First-principles data

Within r2SCAN+rVV10, ReSnS3Te (space group P3m1) is found to have a density of electronic states g(E) within roughly 0.2 eV on either side of the Fermi level of 0.472 states/eV per atom. CoFeBaAs2 (space group I-4m2) was studied in DFT (PBE), where its density of electronic states g(E) within roughly 0.2 eV on either side of the Fermi level equals 0.565 states/eV per atom. Ta3NbC2N2 (space group P3m1) was studied in revPBE, where its density of electronic states g(E) within roughly 0.2 eV on either side of the Fermi level equals 0.589 states/eV per atom. Within DFT-LDA, TiHfB2 (space group P2_1/m) (+0.5% isotropic strain within the (001) plane) is found to have a density of electronic states g(E) within roughly 0.2 eV on either side of the Fermi level of 0.519 states/eV per atom, an E_strain of 0.893 meV/atom and a ⟨σ_∥⟩ (tension positive) of 2.403 GPa. Within DFT (PBE), NiPtGe2 (space group Pmc2_1) (+1% [100] uniaxial strain, lateral dimensions fixed) is found to have a density of electronic states g(E) within roughly 0.2 eV on either side of the Fermi level of 0.289 states/eV per atom, an E_strain of 0.812 meV/atom and an axial stress under uniaxial loading (tensile positive) of 1.896 GPa. Sn2Cu3Pd3 (space group Pmm2) was studied in DFT (PBE), where its density of electronic states g(E) within roughly 0.2 eV on either side of the Fermi level equals 0.382 states/eV per atom. NiCoRuSi6 (space group I4mm) (6 GPa) was studied in optB86b-vdW, where its density of electronic states g(E) within roughly 0.2 eV on either side of the Fermi level equals 0.348 states/eV per atom. Within DFT (PBEsol), PdPtGeSi (space group P2_1/m) (+1% isotropic strain within the (100) plane) is found to have a density of electronic states g(E) within roughly 0.2 eV on either side of the Fermi level of 0.277 states/eV per atom, an E_strain of 2.194 meV/atom and a ⟨σ_∥⟩ (tension positive) of 2.327 GPa. WTaS4 (space group P-6m2) was studied in r2SCAN+rVV10, where its density of electronic states g(E) within roughly 0.2 eV on either side of the Fermi level equals 0.375 states/eV per atom. PbSnAs2 (space group R3m) (on the lattice of PbGeAs2) was studied in DFT-LDA, where its density of electronic states g(E) within roughly 0.2 eV on either side of the Fermi level equals 0.183 states/eV per atom and its ⟨v_F⟩ equals 3.962 10⁵ m/s. Within rSCAN, C40 niobium disilicide is found to have a density of electronic states g(E) within roughly 0.2 eV on either side of the Fermi level of 0.353 states/eV per atom. Within DFT (PBEsol), Si5C4Ge (space group Cm) (+0.5% uniaxial strain parallel to [100]) is found to have a density of electronic states g(E) within roughly 0.2 eV on either side of the Fermi level of 0.108 states/eV per atom, an E_strain of 0.238 meV/atom and an axial stress under uniaxial loading (tensile positive) of 1.691 GPa. Within DFT (PBEsol), cadmium zirconate (space group Pm-3m) (remark: doubtful) is found to have a density of electronic states g(E) within roughly 0.2 eV on either side of the Fermi level of 0.078 states/eV per atom. InBeAs (space group P63/mmc) (on the lattice of LiBeAs) was studied in revPBE, where its density of electronic states g(E) within roughly 0.2 eV on either side of the Fermi level equals 0.343 states/eV per atom. Within r2SCAN meta-GGA, Ge2SiC (space group Pmm2) (+2% uniaxial strain parallel to [010]) is found to have a density of electronic states g(E) within roughly 0.2 eV on either side of the Fermi level of 0.203 states/eV per atom, a ⟨v_F⟩ of 9.796 10⁵ m/s, an E_strain of 3.354 meV/atom and an axial stress under uniaxial loading (tensile positive) of 3.148 GPa. Within DFT (PBEsol), AgCd2AlO4 (space group P2/m) (on the lattice of AgCd2FeO4) (remark: doubtful) is found to have a density of electronic states g(E) within roughly 0.2 eV on either side of the Fermi level of 0.057 states/eV per atom.